DFT results

1. Ru (#194), step edge parallel to [-12-10] (vicinal tilt toward (0001)) between (10-11) terraces, unreconstructed, terrace ending in a close pair of planes, one layer high, from the vicinal (30-34) surface with terraces 15.6 Å wide, second lowest-energy edge termination in PBEsol, whose least coordinated atom is Ru with 7 neighbours: PBEsol (remark: the same calculation in r2SCAN+rVV10 missed its lab check; depends on the convention for the terraces' area, here their perpendicular projection) energy to form one repeat length of step edge 471 meV, step energy per unit length 175.2 meV/Å
2. TiN (#225), type-B close-packed step edge with a triangular microfacet on the N-terminated (111) face, unreconstructed, one layer high, from the vicinal (221) surface with terraces 8.6 Å wide, lowest-energy edge termination in PBEsol at midway chemical potentials, whose least coordinated atom is N with 3 neighbours, with 0.67 fewer N atoms per period than the crystal and its terraces would have: PBEsol (remark: the same calculation in r2SCAN+rVV10 missed its lab check; the unreconstructed terrace may be unstable against steps) step-edge formation energy per repeat (Δμ at the centre of the window between the elemental limits) -601 meV, step energy per unit length at chemical potentials midway between the pure-element limits -202.0 meV/Å, step formation energy per period in the Ti-rich limit (μ_Ti of pure Ti) -1897 meV, step formation energy per period in the N-rich limit (μ_N of pure N) 694 meV
3. Rh (#225), step edge parallel to [010] between (100) terraces, unreconstructed, one layer high, from the vicinal (701) surface with terraces 13.2 Å wide: PBEsol (remark: the same calculation in r2SCAN+rVV10 missed its lab check) energy to form one repeat length of step edge 471 meV, step energy per unit length 124.9 meV/Å
4. Cu (#225), step edge parallel to [1-12] between (110) terraces, unreconstructed, one layer high, from the vicinal (5 3 -1) surface with terraces 4.1 Å wide: r2SCAN+rVV10 on rescaled PBEsol geometries (remark: this method missed its lab check) energy to form one repeat length of step edge 186 meV, step energy per unit length 42.6 meV/Å